First-principles data

| crystal | system | method | remark | result |
|---|---|---|---|---|
| amorphous Si3N4 with 4.3 NH2 and 4.3 NH per 100 Å² of surface | reaction [C5H7O2]* + Mo(cht)(CO)3 → [C5H7O2]Mo(cht)(CO)2* + CO (Mo(cht)(CO)3 = tricarbonyl(cycloheptatriene)molybdenum) at a full inhibitor layer of acetylacetone (enol) (bound by Hacac + NH2* → C5H7O2* + NH3; 3.4 per nm²), cell footprint 1.16 nm² | r2SCAN+rVV10 | not checked against measurements; an unconfirmed saddle; its edge-sharing tetrahedra may be unusually reactive; one patch of a glass that a learned potential made; the slab has a lower form | transition-state energy (relative to the separated reactants) 0.74 eV; activation barrier (from the adsorbed state) 1.40 eV |
| hydroxylated monoclinic ZrO2(-111), with 4.5 bridging OH per nm² | reaction O-H* + Ru(tmm)(CO)3 → O-Ru(CO)3(tmm·H)* (Ru(tmm)(CO)3 = tricarbonyl(trimethylenemethane)ruthenium) at a full inhibitor layer of acetylacetone (enol) (bound by Hacac + OH* → C5H7O2* + H2O; 3.0 per nm²), less one molecule per cell,, 1.33 nm² cell | optB88-vdW//r2SCAN+rVV10 | not checked against measurements; the reference layer relaxed to a lower form | transition-state energy (relative to the separated reactants) 0.75 eV; activation barrier (from the adsorbed state) 1.51 eV; shift of the transition-state energy by the inhibitor (inhibited less uninhibited surface, each at its best site) 0.62 eV; reaction energy (from the separated reactants to the adsorbed products) 0.03 eV |
| W(110) (clean surface) | reaction Ru(EtCp)(dmpd) → C14H19Ru* + H* (by C-H scission; Ru(EtCp)(dmpd) = (2,4-dimethylpentadienyl)(ethylcyclopentadienyl)ruthenium), cell footprint 1.13 nm² | optB88-vdW//r2SCAN+rVV10 | r2SCAN+rVV10 missed its lab check on barriers; from a constrained structure, not a true saddle | transition-state energy (relative to the separated reactants) -1.41 eV |
| amorphous Al2O3 film surface with an areal OH density of 7.2/nm² | reaction MoCl5 → MoCl4* + Cl* at a full inhibitor layer of pivalic acid (bound by tBuCOOH + OH* → C5H9O2* + H2O; 3.6 per nm²), cell footprint 1.11 nm² | r2SCAN+rVV10 | not checked against measurements; from a constrained structure, not a true saddle; one patch of a glass that a learned potential made; the slab has a lower form | transition-state energy (relative to the separated reactants) 3.07 eV; activation barrier (from the adsorbed state) 3.50 eV; shift of the transition-state energy by the inhibitor (inhibited less uninhibited surface, each at its best site) 4.83 eV |